{"compound": "AsRb3Se4", "space_group": "No. 62", "method": "DD-r2SCANH with spin-orbit coupling", "excess of the smallest direct bandgap over the fundamental bandgap at the DD-r2SCANH level [eV]": 0.00}
{"compound": "BiB2AsO6", "space_group": "Pc", "method": "hybrid DFT (HSE06)", "calculated direct band gap [eV]": 5.38}
{"compound": "AlHMnNi6", "space_group": "No. 99", "method": "DFT (r2SCAN)", "remark": "the magnetic order is undecided", "magnetization M [μB per atom]": 0.62}
{"compound": "FeS5Si2", "space_group": "No. 20", "method": "DFT (r2SCAN)", "calculated VBM–CBM gap [eV]": 0.71}
{"compound": "CrF3 (chromic fluoride)", "space_group": "No. 70", "method": "r2SCAN+U", "magnetization M [μB per atom]": 0.00}
{"compound": "FeSbO4", "space_group": "P2/c", "method": "DFT (r2SCAN)", "maximum magnetic moment on an individual atom [μ_B]": 3.88, "magnetisation μ_0M [T]": 0.00, "min(E_non-FM) − E_FM [meV per magnetic atom]": -36}
{"compound": "Ag7As4ClCuO14", "space_group": "No. 9", "method": "DFT (r2SCAN)", "remark": "the magnetic order is undecided", "maximum magnetic moment on an individual atom [μ_B]": 0.69, "magnetisation μ_0M [T]": 0.03}
{"compound": "AgSe2Y", "space_group": "No. 164", "method": "DFT-PBEsol", "magnetization M [μB per atom]": 0.00}